Simulation summary

According to HSE06 ΔSCF, an O atom (bonded to 2 Si at 1.65 to 1.66 Å with an angle of 139°; 2.6 Å from the defect's centre; 2.9 Å into the amorphous SiO2 from the Si/SiO2 interface at the channel's upper face) at an O vacancy (charge 0; 2.2 Å into the amorphous SiO2 from the Si/SiO2 interface at the channel's upper face) in a stack of HfO2/SiO2 on a (001)-oriented silicon substrate (remark: atoms' shifts narrowly missed their lab check; one small model of the interface) has an O 1s BE shift vs. the mean BE inside defect-free a-SiO2 on the channel's top surface of -0.36 eV.